DFT results

Y2ScInN4 (space group I4/mmm), (100) surface, 9.5 Å film
functional: r2SCAN+SOC
remark: doubtful: it includes the strain energy of another functional's geometry
surface energy: 1.04 J/m²

orthorhombic PtNiSi2 (space group Pmn21), (100) surface plane, 5.3 Å thick
functional: PBE
surface energy: 1.53 J/m²